Simulation summary

| Compound | Space group | Functional | Mean atomic volume [Å³/atom] |
|---|---|---|---|
| Co2Pd2Ni3 | R3m | MACE-MPA-0 (machine-learned potential) | 12.4 |
| ordered VSe0.5S0.5 | Pmc21, No. 26 | r2SCAN | 14.9 |
| Ru2RhPt | P4mm | PBEsol | 13.8 |
| Au2SbTe | R-3m | PBEsol | 22.9 |